DFT results

Crystal	Symmetry	System	Functional	Nearest-neighbor Pb-S distance (charge state 0) [Å]	Displacement of Pb from the lattice site in charge state 0 [Å]	Nearest-neighbor Pb-S distance (charge state -1) [Å]	Displacement of Pb from the lattice site in charge state -1 [Å]	Nearest-neighbor Pb-S distance (charge state -2) [Å]	Displacement of Pb from the lattice site in charge state -2 [Å]
1T-HfS2	P-3m1	Pb replacing Hf	r2SCAN+rVV10	2.65	0.00	2.71	0.02	2.75	0.02